a-InGaZnO4 at a low density of 5.53 g/cm³, O atom (bonded to 1 In, 1 Ga and 1 Zn; 2.66 Å from the defect) at an O vacancy holding one H (charge -1; as H on metal; the missing O was bonded to 2 In, 1 Ga and 1 Zn; nearest metals Zn at 1.9 Å, Ga at 2.0 Å, In at 2.6 Å, In at 2.8 Å and Ga at 3.2 Å) by r2SCAN (remark: such values missed their lab check; a learned potential made the glass; metals trap two of the electrons, and in HSE06 such forms are almost never as stable as charge +1) => quadrupole coupling C_Q of ¹⁷O 5.79 MHz, field-gradient asymmetry η 0.76
a-In–Ga–Zn–O with cation ratio In:Ga:Zn = 10:1:1, O atom (bonded to 2 In and 2 Ga; to 1 In and 2 Ga without the defect; 3.89 Å from the defect) at interstitial H (charge -1; as a hydroxyl; nearest metals In at 2.6 Å, Ga at 2.6 Å, Ga at 2.8 Å, In at 2.8 Å and In at 3.1 Å) by r2SCAN (remark: such values missed their lab check; a learned potential made the glass; it may ionize in a larger cell; metals trap two of the electrons, and in HSE06 such forms are almost never as stable as charge +1; includes a lasting rearrangement of the glass) => quadrupole coupling C_Q of ¹⁷O 3.15 MHz, field-gradient asymmetry η 0.57